Calculated properties

tetragonal AgYTe2 (001)/triclinic HfZrO4 (001) [baddeleyite (001)] interface / r2SCAN+rVV10 with HSE06 band edges / valence band offset ΔEv (positive if lower in HfZrO4): 2.85 eV / conduction band offset ΔEc (positive if lower in HfZrO4): -1.08 eV
Si1−xGex (x = 0.53125)/Si1−xGex (x = 0.71875) heterostructure on a (001) Si0.25Ge0.75 substrate / HSE06 + spin-orbit coupling / conduction band offset ΔEc (positive if lower in Si0.46875Ge0.53125): 0.197 eV / valence band offset ΔEv (positive if lower in Si0.28125Ge0.71875): -0.117 eV / calculated Eg(Si0.46875Ge0.53125): 0.836 eV / calculated Eg(Si0.28125Ge0.71875): 0.917 eV
Au3Zn on GaAs (001) / DFT (r2SCAN) / energy per unit interface area: 0.65 J m⁻²
ZrGa on 6H-SiC(0001) / r2SCAN with HSE06 band edges (remark: this method failed its lab check) / n-type Schottky barrier height: 0.72 eV / p-type Schottky barrier height: 2.19 eV
α-Ti3SiC2 (0001) on top of orthorhombic BiTi8O7 (010) / r2SCAN+rVV10 / work of separation: 3.31 J m⁻² / shortest film–substrate distance: 2.42 Å / work function difference (Ti3SiC2 minus BiTi8O7): 1.70 eV
Zr on Si(001) / r2SCAN with HSE06 band edges / n-type Schottky barrier height: -0.02 eV / p-type Schottky barrier height: 1.14 eV; vs lab value: Zr on Si: Schottky barrier for electrons 0.55 eV (n-type Si, contact is silicide formed by reaction of the metal), Schottky barrier for holes 0.55 eV ((111) face, p-type, polycrystalline contact, photoresponse)
C49-TiSi2 on Si (111), with segregated Se / DFT (r2SCAN) / energy per unit interface area: 1.16 J m⁻²
V(110) on HfO2(101) (tetragonal zirconia structure) / r2SCAN+rVV10 (remark: this method failed a lab check: a work of adhesion's change between two substrates) / work of separation: 2.55 J m⁻² / adhesion energy Wad (capped at twice the metal's surface energy): 2.55 J m⁻² / equilibrium contact angle: 97 °
P63/mmc C(0001) on P213 CoSi(110) / r2SCAN+rVV10 / work of separation: 0.35 J m⁻² / shortest film–substrate distance: 3.21 Å / work function difference (C minus CoSi): -0.64 eV
P4/mbm Hf3Si2(100) on P42/nmc ZrO2(001) / r2SCAN+rVV10 with HSE06 band edges (remark: this method failed a lab check: a barrier's change between two metals on one substrate) / n-type Schottky barrier height: 1.19 eV / p-type Schottky barrier height: 4.50 eV
tetragonal Hf5Te4 (110) on top of monoclinic NbAs2 (20-1) / r2SCAN+rVV10 / work of separation: 1.42 J m⁻² / shortest film–substrate distance: 2.59 Å / work function difference (Hf5Te4 minus NbAs2): -1.58 eV
Sc on ZnO(000-1) / DFT (r2SCAN) / energy per unit interface area: -9.72 J m⁻²
hexagonal PdTe (10-10) on top of orthorhombic Y3Ge5 (001) / r2SCAN+rVV10 / work of separation: 1.49 J m⁻² / shortest film–substrate distance: 2.41 Å / work function difference (PdTe minus Y3Ge5): 0.59 eV
rutile-type IrO2 (100) on top of monoclinic AlGa3N4 (010) [wurtzite (11-20)] / r2SCAN+rVV10 / shortest film–substrate distance: 1.49 Å / dipole potential step across the interface: 1.40 eV
Ni2Si on Si (001), with segregated Ca / DFT (r2SCAN) / energy per unit interface area: 1.00 J m⁻²
selenium substitution for phosphorus at the TiN(001)/InP(001) interface, at a coverage of 0.72 × 10¹⁴ atoms cm⁻² / DFT (r2SCAN) (remark: the Fermi level reaches a band edge; an idealized interface; this method failed its lab check on Si and Ge) / ΔSBH for electrons (doped − undoped): 0.17 eV
Fe on Ge (110) / r2SCAN with HSE06 band edges / n-type Schottky barrier height: 0.52 eV / p-type Schottky barrier height: 0.13 eV; vs lab value: Fe on Ge: Schottky barrier for electrons 0.42 eV (300 K, n-type)
Ga on Ge (110) / r2SCAN with HSE06 band edges / n-type Schottky barrier height: 0.73 eV / p-type Schottky barrier height: -0.08 eV
triclinic HfZrO4 (001) [baddeleyite (001)]/rhombohedral BaTiF6 (10-10) interface / r2SCAN+rVV10 with HSE06 band edges / valence band offset ΔEv (positive if lower in BaTiF6): 2.44 eV / conduction band offset ΔEc (positive if lower in BaTiF6): 1.17 eV
tetragonal WSi2 (001) on top of cubic RbAu (110) / r2SCAN+rVV10 / shortest film–substrate distance: 2.41 Å / dipole potential step across the interface: 1.92 eV
Ni (111) deposited on ZnO (10−10) / r2SCAN+rVV10 with HSE06 band edges / n-type Schottky barrier height: 0.35 eV; vs lab value: Ni on ZnO: Schottky barrier for electrons 0.613 eV (film, I-V characteristics)
1L MoSe2/TiN (110) / r2SCAN+rVV10 with HSE06 band edges (remark: this method failed a lab check: a barrier's change between two contacts, against spectra) / n-type Schottky barrier height: 0.441 eV / p-type Schottky barrier height: 1.364 eV
InAs0.625P0.1875Sb0.1875/Hg0.3125Mg0.6875Se on GaSb(110) / HSE06 + spin-orbit coupling (remark: this method failed a lab check: barrier for electrons) / conduction band offset ΔEc (positive if lower in InAs0.625P0.1875Sb0.1875): 0.356 eV
monoclinic Ni3Sn4 (100) on top of rhombohedral LaAlO3 (01-12) / r2SCAN+rVV10 / shortest film–substrate distance: 1.84 Å
Re on ZnSe (110) / DFT (r2SCAN) / energy per unit interface area: 1.88 J m⁻²
Nb5Si3 on Si(001), with segregated Ge / r2SCAN with HSE06 band edges (remark: this method failed its lab check) / n-type Schottky barrier height: 0.40 eV / p-type Schottky barrier height: 0.72 eV
cubic CaS (100) on top of orthorhombic GdScO3 (001) / r2SCAN+rVV10 / work of separation: 0.97 J m⁻² / shortest film–substrate distance: 2.29 Å / dipole potential step across the interface: -0.57 eV
cubic HfO2 (110) on top of cubic C (110) / r2SCAN+rVV10 / shortest film–substrate distance: 1.48 Å
crystalline Pt3Ta/a-ZrO2 / DFT (r2SCAN) (remark: a learned potential made the glass; this method failed its lab check) / metal gate effective work function: 4.485 eV
Ni3Ge on ZnO(000-1) / DFT (r2SCAN) / energy per unit interface area: 1.61 J m⁻²
a-InTaO4/GaN interface / r2SCAN with hybrid band edges (remark: a learned potential made the glass; this method failed a lab check: barrier for electrons) / ΔEc (InTaO4 relative to GaN): 0.402 eV
tetragonal GeO2 (100) on top of cubic ZnSe2 (100) / r2SCAN+rVV10 / work of separation: 0.60 J m⁻² / shortest film–substrate distance: 2.04 Å / dipole potential step across the interface: 1.09 eV